Crystal, Case, Method, Remark, Result
an isolated pair of neutral Mo and Pd atoms, "lowest electronic state found, classical scattering by the repulsive part of the potential, by centre-of-mass energy", scalar-relativistic r2SCAN, not checked against measurements, momentum-transfer cross section (at 100 eV) 4.60 Å²; momentum-transfer cross section (at 300 eV) 3.04 Å²; momentum-transfer cross section (at 1000 eV) 1.79 Å²; momentum-transfer cross section (at 3000 eV) 0.969 Å²
isolated neutral Kr–La atom pair, "lowest electronic state found, classical scattering by the repulsive part of the potential, by centre-of-mass energy", scalar-relativistic CCSD(T), "not checked against measurements; less sure, as one determinant describes the pair poorly", momentum-transfer cross section (at 100 eV) 5.94 Å²; momentum-transfer cross section (at 300 eV) 3.55 Å²; momentum-transfer cross section (at 1000 eV) 1.87 Å²; momentum-transfer cross section (at 3000 eV) 0.980 Å²
an isolated pair of neutral C and Cu atoms, "lowest electronic state found, classical scattering by the repulsive part of the potential, by centre-of-mass energy", scalar-relativistic r2SCAN, not checked against measurements, momentum-transfer cross section (at 100 eV) 1.86 Å²; momentum-transfer cross section (at 300 eV) 1.08 Å²; momentum-transfer cross section (at 1000 eV) 0.519 Å²; momentum-transfer cross section (at 3000 eV) 0.214 Å²
isolated neutral Zr–Re atom pair, "lowest electronic state found, classical scattering by the repulsive part of the potential, by centre-of-mass energy", scalar-relativistic CCSD(T), not checked against measurements, momentum-transfer cross section (at 100 eV) 4.73 Å²; momentum-transfer cross section (at 300 eV) 3.22 Å²; momentum-transfer cross section (at 1000 eV) 1.90 Å²
an isolated pair of neutral Y and W atoms, "lowest electronic state found, classical scattering by the repulsive part of the potential, by centre-of-mass energy", scalar-relativistic MP2, "not checked against measurements; less sure, as one determinant describes the pair poorly; far from CCSD(T), as second order isn't enough", momentum-transfer cross section (at 100 eV) 4.83 Å²; momentum-transfer cross section (at 300 eV) 3.22 Å²; momentum-transfer cross section (at 1000 eV) 1.86 Å²
isolated neutral F–W atom pair, "lowest electronic state found, classical scattering by the repulsive part of the potential, by centre-of-mass energy", scalar-relativistic CCSD(T), not checked against measurements, momentum-transfer cross section (at 100 eV) 2.90 Å²; momentum-transfer cross section (at 300 eV) 1.81 Å²; momentum-transfer cross section (at 1000 eV) 0.970 Å²; momentum-transfer cross section (at 3000 eV) 0.479 Å²
isolated neutral Cs–Lu atom pair, "lowest electronic state found, classical scattering by the repulsive part of the potential, by centre-of-mass energy", scalar-relativistic r2SCAN, not checked against measurements, momentum-transfer cross section (at 100 eV) 5.94 Å²; momentum-transfer cross section (at 300 eV) 3.72 Å²; momentum-transfer cross section (at 1000 eV) 2.09 Å²; momentum-transfer cross section (at 3000 eV) 1.18 Å²
isolated neutral Li–Kr atom pair, "lowest electronic state found, classical scattering by the repulsive part of the potential, by centre-of-mass energy", scalar-relativistic Hartree-Fock, not checked against measurements, momentum-transfer cross section (at 100 eV) 2.09 Å²; momentum-transfer cross section (at 300 eV) 0.998 Å²; momentum-transfer cross section (at 1000 eV) 0.397 Å²; momentum-transfer cross section (at 3000 eV) 0.143 Å²
isolated neutral Y–Lu atom pair, "lowest electronic state found, classical scattering by the repulsive part of the potential, by centre-of-mass energy", scalar-relativistic MP2, "not checked against measurements; less sure, as one determinant describes the pair poorly; far from CCSD(T), as second order isn't enough", momentum-transfer cross section (at 3000 eV) 1.01 Å²
isolated neutral B–Br atom pair, "lowest electronic state found, classical scattering by the repulsive part of the potential, by centre-of-mass energy", scalar-relativistic LDA, not checked against measurements, momentum-transfer cross section (at 100 eV) 2.32 Å²; momentum-transfer cross section (at 300 eV) 1.24 Å²; momentum-transfer cross section (at 1000 eV) 0.549 Å²; momentum-transfer cross section (at 3000 eV) 0.220 Å²
isolated neutral K–Mo atom pair, "lowest electronic state found, classical scattering by the repulsive part of the potential, by centre-of-mass energy", scalar-relativistic CCSD(T), "not checked against measurements; less sure, as one determinant describes the pair poorly", momentum-transfer cross section (at 100 eV) 4.11 Å²; momentum-transfer cross section (at 300 eV) 2.47 Å²; momentum-transfer cross section (at 1000 eV) 1.29 Å²; momentum-transfer cross section (at 3000 eV) 0.623 Å²
isolated neutral Zr–Bi atom pair, "lowest electronic state found, classical scattering by the repulsive part of the potential, by centre-of-mass energy", scalar-relativistic MP2, "not checked against measurements; less sure, as one determinant describes the pair poorly", momentum-transfer cross section (at 100 eV) 5.90 Å²; momentum-transfer cross section (at 300 eV) 3.73 Å²; momentum-transfer cross section (at 1000 eV) 2.10 Å²; momentum-transfer cross section (at 3000 eV) 1.16 Å²
isolated neutral Sr–Zr atom pair, "lowest electronic state found, classical scattering by the repulsive part of the potential, by centre-of-mass energy", scalar-relativistic LDA, not checked against measurements, momentum-transfer cross section (at 100 eV) 4.96 Å²; momentum-transfer cross section (at 300 eV) 3.09 Å²; momentum-transfer cross section (at 1000 eV) 1.63 Å²; momentum-transfer cross section (at 3000 eV) 0.846 Å²
an isolated pair of neutral F and Re atoms, "lowest electronic state found, classical scattering by the repulsive part of the potential, by centre-of-mass energy", scalar-relativistic PBE0, not checked against measurements, momentum-transfer cross section (at 100 eV) 2.91 Å²; momentum-transfer cross section (at 300 eV) 1.82 Å²; momentum-transfer cross section (at 1000 eV) 0.980 Å²; momentum-transfer cross section (at 3000 eV) 0.485 Å²
isolated neutral As–Hg atom pair, "lowest electronic state found, classical scattering by the repulsive part of the potential, by centre-of-mass energy", scalar-relativistic MP2, not checked against measurements, momentum-transfer cross section (at 100 eV) 4.90 Å²; momentum-transfer cross section (at 300 eV) 3.22 Å²; momentum-transfer cross section (at 1000 eV) 1.83 Å²; momentum-transfer cross section (at 3000 eV) 1.01 Å²
an isolated pair of neutral Ti and Br atoms, "lowest electronic state found, classical scattering by the repulsive part of the potential, by centre-of-mass energy", scalar-relativistic LDA, not checked against measurements, momentum-transfer cross section (at 100 eV) 3.96 Å²; momentum-transfer cross section (at 300 eV) 2.40 Å²; momentum-transfer cross section (at 1000 eV) 1.20 Å²; momentum-transfer cross section (at 3000 eV) 0.593 Å²
isolated neutral Al–Ca atom pair, "lowest electronic state found, classical scattering by the repulsive part of the potential, by centre-of-mass energy", scalar-relativistic MP2, "not checked against measurements; less sure, as one determinant describes the pair poorly", momentum-transfer cross section (at 3000 eV) 0.325 Å²
isolated neutral Sr–Sn atom pair, "lowest electronic state found, classical scattering by the repulsive part of the potential, by centre-of-mass energy", scalar-relativistic PBE0, not checked against measurements, momentum-transfer cross section (at 100 eV) 5.40 Å²; momentum-transfer cross section (at 300 eV) 3.31 Å²; momentum-transfer cross section (at 1000 eV) 1.83 Å²; momentum-transfer cross section (at 3000 eV) 0.965 Å²
isolated neutral He–F atom pair, "lowest electronic state found, classical scattering by the repulsive part of the potential, by centre-of-mass energy", scalar-relativistic ωB97M-V, not checked against measurements, momentum-transfer cross section (at 100 eV) 0.595 Å²; momentum-transfer cross section (at 300 eV) 0.272 Å²; momentum-transfer cross section (at 1000 eV) 0.0912 Å²; momentum-transfer cross section (at 3000 eV) 0.0245 Å²
isolated neutral Ge–Cd atom pair, "lowest electronic state found, classical scattering by the repulsive part of the potential, by centre-of-mass energy", scalar-relativistic Hartree-Fock, not checked against measurements, momentum-transfer cross section (at 100 eV) 4.53 Å²; momentum-transfer cross section (at 300 eV) 2.92 Å²; momentum-transfer cross section (at 1000 eV) 1.59 Å²; momentum-transfer cross section (at 3000 eV) 0.836 Å²
an isolated pair of neutral Cl and As atoms, "lowest electronic state found, classical scattering by the repulsive part of the potential, by centre-of-mass energy", scalar-relativistic MP2, not checked against measurements, momentum-transfer cross section (at 100 eV) 3.68 Å²; momentum-transfer cross section (at 300 eV) 2.13 Å²; momentum-transfer cross section (at 1000 eV) 1.06 Å²
single gas-phase pair of neutral Cd atoms, "lowest electronic state found, classical scattering by the repulsive part of the potential, by centre-of-mass energy", scalar-relativistic ωB97M-V, not checked against measurements, momentum-transfer cross section (at 100 eV) 5.47 Å²; momentum-transfer cross section (at 300 eV) 3.51 Å²; momentum-transfer cross section (at 1000 eV) 1.95 Å²; momentum-transfer cross section (at 3000 eV) 1.07 Å²
isolated neutral Rh–In atom pair, "lowest electronic state found, classical scattering by the repulsive part of the potential, by centre-of-mass energy", scalar-relativistic r2SCAN, not checked against measurements, momentum-transfer cross section (at 100 eV) 5.22 Å²; momentum-transfer cross section (at 300 eV) 3.37 Å²; momentum-transfer cross section (at 1000 eV) 1.88 Å²; momentum-transfer cross section (at 3000 eV) 1.04 Å²
isolated neutral Rh–I atom pair, "lowest electronic state found, classical scattering by the repulsive part of the potential, by centre-of-mass energy", scalar-relativistic ωB97M-V, not checked against measurements, momentum-transfer cross section (at 100 eV) 5.37 Å²; momentum-transfer cross section (at 300 eV) 3.52 Å²; momentum-transfer cross section (at 1000 eV) 1.98 Å²; momentum-transfer cross section (at 3000 eV) 1.08 Å²